First-principles data

[LDA (VWN)] CdLa2P2Te (P-6m2, no. 187): hole mass (harmonic mean over directions) = 0.486 m_e